Simulation summary

[r2SCAN+D3(BJ)] GaSF, free-standing 2D crystal: calculated largest Eg near the Fermi energy = 4.124 eV, calculated energy gap between occupied and unoccupied states = 4.124 eV